{"compound": "In-Zn-O in the amorphous phase (In:Zn at. ratio 5:1)", "system": "In atom (bonded to 5 O and 1 H; to 5 O without the defect; 2.27 Å from the defect) at interstitial H (charge -1; as H on metal; nearest metals In at 1.8 Å, In at 2.3 Å, In at 2.5 Å, In at 3.1 Å and In at 3.1 Å)", "method": "LAK on r2SCAN geometries", "remark": "such values missed their lab check, which had only other elements; a learned potential made the glass; usually not the lowest form at this charge; includes a lasting rearrangement of the glass; the sign means little, as η is near 1", "quadrupole coupling C_Q of ¹¹⁵In [MHz]": 284}